rutile titanium(IV) oxide in P4_2/mnm, substitutional vanadium on the titanium site, charge 0, spin 1/2, about C2v symmetry, nucleus: Ti with 6 O at 1.94 to 1.98 Å, 3.58 Å from the atom with the most spin, mean of 4 alike; PBEsol on HSE06 geometries (remark: hardly checked against measurements for such a metal; its structure isn't quite that of the measured centre); isotropic HFCC of titanium-47: -2.83 MHz; A_dip(⁴⁷Ti) (A∥ = A_iso + 2A_dip): -0.41 MHz